Y8CoIr3Pd2 (Pm) was studied in vdW-DF-C09 (remark: doubtful: it includes the strain energy of another functional's geometry), where its formation energy referenced to the R-3m phases of Y4Ir2Pd and Y4Co2Pd equals 2.390 meV per atom.